Calculated properties

* monoclinic GaIr (C2/m): DFT-r2SCAN permittivity at 633 nm (ε1) -1.5, permittivity at 633 nm (ε2) 24